orthorhombic silicon(IV) selenide (SiSe2) (space group Ibam), under 6 GPa pressure | rev-vdW-DF2 | onset of strong absorption (10 per μm): 2.557 eV | reflectance at 589 nm: 31.15 % | refractive index at 589 nm: 3.518 | extinction coefficient at 589 nm: 0.159 | refractive index at 193 nm: 1.958 | extinction coefficient at 193 nm: 2.615
triclinic GaAlSTeSe (space group P1) | HSE06 | onset of strong absorption (10 per μm): 3.360 eV | reflectance at 589 nm: 20.80 % | refractive index at 589 nm: 2.677 | extinction coefficient at 589 nm: 0.000 | refractive index at 193 nm: 2.417 | extinction coefficient at 193 nm: 2.213
monoclinic auric chloride (AuCl3) (space group P21/c), +2.25% (001) biaxial strain, out-of-plane dimension fixed | GW (G0W0@r2SCAN) | onset of strong absorption (10 per μm): 3.636 eV | reflectance at 589 nm: 12.71 % | refractive index at 589 nm: 2.108 | extinction coefficient at 589 nm: 0.000 | refractive index at 193 nm: 1.449 | extinction coefficient at 193 nm: 1.388
monoclinic Cd8S6TeSe (space group Pm) | HSE06 | onset of strong absorption (10 per μm): 3.420 eV | reflectance at 589 nm: 19.69 % | refractive index at 589 nm: 2.594 | extinction coefficient at 589 nm: 0.059 | refractive index at 193 nm: 2.396 | extinction coefficient at 193 nm: 1.554
cubic francium platinum fluoride Fr2PtF6 (space group Fm-3m) | PBEsol | onset of strong absorption (10 per μm): 5.079 eV | reflectance at 589 nm: 6.954 % | refractive index at 589 nm: 1.716 | extinction coefficient at 589 nm: 0.000 | refractive index at 193 nm: 3.317 | extinction coefficient at 193 nm: 1.544
monoclinic yttrium scandium indium nitride Y2Sc2InN5 (space group C2/m) | HSE06 | onset of strong absorption (10 per μm): 2.876 eV | reflectance at 589 nm: 24.74 % | refractive index at 589 nm: 2.979 | extinction coefficient at 589 nm: 0.000 | refractive index at 193 nm: 2.563 | extinction coefficient at 193 nm: 1.571
rhombohedral cesium potassium gold antimonide CsK2Au3Sb2 (space group R-3m) | OFR2 | onset of strong absorption (10 per μm): 1.754 eV | reflectance at 589 nm: 42.18 % | refractive index at 589 nm: 4.133 | extinction coefficient at 589 nm: 1.499 | refractive index at 193 nm: 1.184 | extinction coefficient at 193 nm: 1.343
tetragonal CdPbSeTe (space group P4/nmm) | r²SCAN | onset of strong absorption (10 per μm): 1.550 eV | refractive index at 193 nm: 1.298 | extinction coefficient at 193 nm: 1.644